Task: estimate the r2SCAN-D4//ωB97X-D3(BJ) result for gaseous Mo(O2CH)2⁻ (sextet, rearranged, anion of: bis(formato)molybdenum) (remark: a ground state's spin is unsure).
Answer: electronic energy difference E(quartet) − E(sextet) 0.31 eV

Q: What does r2SCAN+rVV10 give for cubic rocksalt (B1) Al₀.₇₅Sc₀.₂₅N with 4.17% boron substitution on the cation sublattice (stress-free, one quasi-random Al34Sc12B2N48 cell)?
A: The effective coordination number of N is 5.0 and the average length of bonds to N is 1.994 Å.

Task: estimate the ωB97M-V//ωB97X-D3(BJ) result for the gas-phase ion-pair formation e⁻ + InMe2(OAc) → InMe(OAc)⁺ + CH3⁻ + e⁻ (remark: not checked against measurements).
Answer: thermochemical threshold at 0 K 9.22 eV

Task: estimate the HSE06 on r2SCAN geometries result for an O atom (bonded to 2 Ga and 2 Zn; 3.97 Å from the defect) at an O vacancy holding two H (charge +2; as one H on metal and a hydroxyl; the missing O was bonded to 2 In, 1 Ga and 1 Zn; nearest metals Ga at 1.7 Å, Zn at 2.0 Å, In at 2.6 Å, In at 2.9 Å and Ga at 3.1 Å) in low-density a-InGaZnO₄ model with ρ = 5.53 g·cm⁻³ (remark: such values missed their lab check; a learned potential made the glass).
Answer: C_Q (e²qQ/h) of ¹⁷O 3.95 MHz

Task: estimate the r2SCAN+rVV10 result for the reaction ZnEt2 → C4H9Zn* + H* (by C-H scission; ZnEt2 = diethylzinc) at a full inhibitor layer of (dimethylamino)trimethylsilane (bound by SiMe3(NMe2) → SiC5H14N* + ½ H2; 2.0 per nm²) on clean Mo(110) surface (1.54 nm² cell) (remark: not checked against measurements; other bonds change too; the inhibitors move aside, over an unknown barrier).
Answer: E(adsorbed products) − E(separated reactants) -2.92 eV

Q: What does r2SCAN on r2SCAN+rVV10 geometries give for the reaction Al-O + H2O → Al-OH + H-O of one molecule with one Al-O bond in amorphous-phase Al₃O₃N (at one 1.72 Å bond picked as typical, with the attacked Al bonded to 3 O and 1 N, and the leaving O to 3 Al at angles of 109° and 144° to the bond) (remark: the same calculation in r2SCAN+rVV10 missed its lab check on reaction energies; a learned potential made the glass; other bonds change too; the search is unsure in glasses with a metal; the attacked bond doesn't fully break; includes a lasting rearrangement of the glass)?
A: The ΔrE relative to the infinitely separated molecule and glass, negative if exoergic is 1.09 eV.

Task: estimate the HSE06 result for boron-doped phosphorene, boron on the phosphorus site, free-standing monolayer (remark: not checked against measurements).
Answer: formation energy when neutral (from α-B and black P) 0.77 eV and formation energy when neutral (with P from the monolayer itself and the rest from the elements) 0.78 eV

Task: estimate the B2GP-PLYP-D3(BJ)//ωB97X-D3(BJ) result for the gas-phase dissociative electron attachment e⁻ + GeCl2(py) → GeCl(py)⁻ + Cl (py: pyridine) (remark: not checked against measurements).
Answer: thermochemical threshold at 0 K 3.24 eV

Q: What does RPBE-D3//r2SCAN+rVV10 give for AlMe3 adsorbed on Si0.5Ge0.5(100)-(2×1), with one H on each dimer atom (coverage 0.82 per nm², intact) (remark: not checked against measurements; one random arrangement of the alloy; at best metastable, as a reacted form is lower in r2SCAN+rVV10)?
A: The adsorption energy relative to ½ Al2Me6 is -0.07 eV.

Task: estimate the RPBE//rev-vdW-DF2 result for the reaction Co(iPr-amd)2* → Co(CH3CH(CH2)NC(CH3)NCH(CH3)CH3)(iPr-amd)* + H* on Co/Si-terminated CoSi(100) (iPr-amd: N,N'-diisopropylacetamidinate) (remark: may be bound too weakly, as this method favours another spin; the barrier may be too low, as DFT didn't follow the whole path).
Answer: transition-state level on the energy profile, with the gas-phase reactant as zero 0.37 eV

Q: What does HSE06-D3(BJ)//r2SCAN+rVV10 give for the etch step (*Si)SiI3 → *SiI + SiI2(g) (SiI2 leaving) on H-terminated Si(111) (one H per surface Si atom) (1.15 nm² cell) (remark: r2SCAN+rVV10 missed its lab check on barriers)?
A: The reaction barrier height is 1.52 eV and the overall activation energy (maximum energy rise from any state to any later state, desorption included) is 1.89 eV.

Task: estimate the transition-state theory on r2SCAN+rVV10 (no better than guessing on published processes) result for the initial uptake of MoCl5 after the inhibitor acetylacetone (enol) (100 Pa; a full layer wherever it stays) on bare Co(0001) versus amorphous SiO2 with 4.1 OH per nm² (precursor at 10 Pa) (remark: this method missed its lab check on sticking probabilities; first steps on ideal surfaces, not a film's selectivity; one patch of a glass that a learned potential made; the slab has a lower form; this approach missed its lab check on selectivity; uptake on Co(0001) is rough; uptake on SiO2 may be too low).
Answer: log10 uptake rate on Co(0001) minus log10 uptake rate on SiO₂ at 250 °C 1.0

Task: estimate the RPBE result for P substituting for Al at the coincidence interface of Al3Sc(111) with N-terminated TiN(111) (one solute atom per 0.87 nm², matched at 1:4 surface cells, rotated by 0°, TiN strained by -3.4% and -3.4%) (remark: not checked against measurements; an idealized interface, with no sites tried inside the TiN).
Answer: min E_seg vs. substitutional solute in bulk Al₃Sc (E_seg < 0: segregation favored) -0.27 eV

Q: What does HSE06 give for an interstitial O₂ molecule in a-InGaO with In:Ga = 2:1 (mean over sites beside voids, Fermi level at the conduction band minimum, against O2 gas) (remark: a learned potential made the glass; not checked against measurements, and a related check on crystals missed; without dispersion)?
A: The defect formation energy, q = 0 is 1.59 eV, the defect formation energy, q = -1 is 0.72 eV and the defect formation energy, q = -2 is 0.34 eV.

Task: estimate the PBEsol ΔSCF on r2SCAN+rVV10 geometries result for a C atom (in C4F5; bonded to 2 F and C) of reacted hexafluorobutadiene (split into C4F5 (on Hf and O) and F (on Hf)) on clean monoclinic HfO₂(-111) surface (coverage 0.76 per nm²) (remark: not checked against measurements; other products may be lower; less sure, as electrons probably drifted into a level that the hole pulls down).
Answer: C 1s core-level shift with respect to C bound to 2 F and another C in gaseous C₄F₆ -0.50 eV

Task: estimate the harmonic transition-state theory on rev-vdW-DF2 result for HCO* dissociation to CH* + O* on the TiN(100) surface exposing both N and Ti (remark: this method missed its lab check on barriers).
Answer: log10 of the forward rate coefficient in s⁻¹ at 200 °C 4.2, log10 of the forward rate coefficient in s⁻¹ at 300 °C 5.7, log10 of the forward rate coefficient in s⁻¹ at 400 °C 6.7 and log10 kb (s⁻¹ per site, unit coverages) at 300 °C 5.1

Task: estimate the scalar-relativistic CCSD(T) result for an isolated neutral B–Xe atom pair (lowest electronic state found, relative to the separate atoms) (remark: not checked against measurements).
Answer: interaction potential at an internuclear distance of 2 Å 1.810 eV, interaction potential at an internuclear distance of 2.2 Å 0.985 eV, interaction potential at an internuclear distance of 2.4 Å 0.538 eV, interaction potential at an internuclear distance of 2.6 Å 0.284 eV, interaction potential at an internuclear distance of 2.8 Å 0.138 eV and interaction potential at an internuclear distance of 3 Å 0.055 eV

Q: What does r2SCAN-D4//ωB97X-D3(BJ) give for the gas-phase reaction Al(CH3CH(CH3)O)(CH3)2 + Si(OH)(OSiH3)3 → Al(CH3CH(CH3)O)(CH3)(OH) + Si(CH3)(OSiH3)3 (second reactant: a molecular model of a lone silanol; surface modeled: silica) (remark: not checked against measurements)?
A: The enthalpy of the singlet transition state relative to the separated reactants at 298 K is 14.5 kJ mol⁻¹.

Task: estimate the r2SCAN+rVV10 result for Fe-doped monoclinic Hf₀.₅Zr₀.₅O₂ (P21/c) with Fe on 12.5% of cation sites and charge-compensating vacancies on 3.12% of O sites (stress-free, one quasi-random Hf14Zr14Fe4O62 cell).
Answer: β 99.2 degrees, cell volume per cation 34.38 Å^3 and total magnetic moment of the cell (spin only, ferromagnetic initialization) 20 μ_B

Task: estimate the rev-vdW-DF2 on r2SCAN+rVV10 geometries result for Re single atom on freestanding graphene with a V6 hole (one C6 ring removed) edged by 6 substitutional N atoms (remark: the same calculation in r2SCAN+rVV10 missed its lab check).
Answer: energy change from an adatom on the pristine sheet to the most stable site -4.47 eV

Q: What does PBEsol + Boltzmann transport with a constant mean free path give for LaZnGa (P63/mmc) (r2SCAN structure) (remark: the same calculation in r2SCAN missed its lab check; the mean Hall coefficient's sign depends on the scattering that is assumed)?
A: The effective carrier density derived from the magnitude of the averaged Hall coefficient at 295 K is 4.22 ×10²² cm⁻³ and the Hall mobility at 295 K normalized to a 1 nm mean free path is 0.508 cm² V⁻¹ s⁻¹.

Task: estimate the r2SCAN+rVV10 result for antipolar o-HfO₂ (Pbca) with Sn substituted at 25% of the cation sites (stress-free, one quasi-random Hf24Sn8O64 cell) (remark: not checked against measurements).
Answer: relative energy with respect to the ferroelectric Pca2_1 phase -12.7 meV per formula unit

Task: estimate the transition-state theory on rev-vdW-DF2//r2SCAN+rVV10 result for tricarbonyl(trimethylenemethane)ruthenium adsorbed on a full inhibitor layer of HCOOH (bound by HCOOH + NH2* → CHO2* + NH3; 4.3 per nm²), less one molecule per cell, on NH₂/NH-terminated amorphous Si₃N₄ (4.3 NH₂/nm², 4.3 NH/nm²) (1.16 nm² cell, gas at 10 Pa) (remark: not checked against measurements; one patch of a glass that a learned potential made; the slab has a lower form; with estimated vibrations).
Answer: base-10 logarithm of the equilibrium fractional coverage of the intact adsorbate at 250 °C, without reactions -9.3

Q: What does r2SCAN on HSE06 geometries give for the Cl(As) defect in zinc-blende gallium arsenide (No. 216) (charge +1, spin 1/2, about C3v symmetry, nucleus: As with 4 Ga at 2.45 Å, 6.16 Å from the atom with the most spin, mean of 3 alike) (remark: this charge is never the stable one)?
A: The ⁷⁵As NQCC is 3.19 MHz and the net unpaired spin inside the atomic Voronoi polyhedron is 0.022 electrons.